| compound | space group | system | theory | remark | result |
|---|---|---|---|---|---|
| HfTiPd2Cd2Zn2 | Pmm2 | 1 + 1 superlattice | GGA-PBEsol | - | E_f -0.2 eV/atom |
| IrO2 | - | sheet | DFT-LDA | - | density of states within about 0.2 eV of the Fermi energy 0.816 states/eV per atom |
| Co2NiPtCu4 | P4mm | 1 + 1 superlattice | GGA-PBE | - | net spin moment 0.5 μB per atom |
| PbTl2GeTe2 | - | sheet, 2L, θ = 180°, Te atop Tl | PBE+D3(BJ) | - | cell length a 4.463 Å; average nearest-neighbor distance 2.814 Å; distance between the outermost atomic planes 21.43 Å; distance between the centres of the two layers 12.13 Å |
| rhombohedral Sn2ZrRuO6 | #160 | - | DFT-LDA | - | net spin moment 0.2 μB per atom |
| tungsten diselenide (WSe2) | - | sheet, double layer, interlayer rotation 180°, Se–Se eclipsed across the interface | GGA-PBE | - | ionization potential (IP) 5.0 eV |
| tin diselenide (SnSe2) | - | sheet, double layer, interlayer rotation 180°, Se–Se eclipsed across the interface | DFT-LDA | - | electron affinity χ 5.6 eV |
| trigonal MnFeCo4Ni2 | #156 | (1,1) superlattice | WC | - | density of states within about 0.4 eV of the Fermi energy 1.159 states/eV per atom; spin polarization ratio near the Fermi energy -27.11 %; largest atomic spin magnetic moment 2.325 μB |
| orthorhombic Sc2GaN3 | #71 | - | PET-MAD-S 1.6+D3(BJ) (machine-learned potential) | - | cell volume per atom 11 Å³/atom |
| platinum disulfide (PtS2) | - | sheet | GGA-PBE | - | electron affinity χ 4.6 eV |
| Al6SnAu | P4/mmm | 1 + 1 superlattice | GGA-PBE | doubtful: it includes the strain energy of another functional's geometry | E_f 0.0 eV/atom |
| hexagonal ordered W0.5Mo0.5Se2 | #187 | - | SevenNet-0+D3(BJ) (machine-learned potential) | - | cell volume per atom 20 Å³/atom |
| monoclinic TaWS2Se2 | #6 | - | rev-vdW-DF2 | - | density of states within about 0.4 eV of the Fermi energy 0.420 states/eV per atom |
| monoclinic CoNiGeSi | #6 | - | PET-OMat-S (machine-learned potential) | - | elastic Debye temperature θD 442.1 K |
| orthorhombic Li2MgAg | #47 | (3,3) superlattice | GGA-PBE | - | E_f -0.1 eV/atom |
| Ga2SeS | - | sheet, two layers, parallel, S over Se | DFT-LDA | doubtful | electron affinity χ 3.8 eV |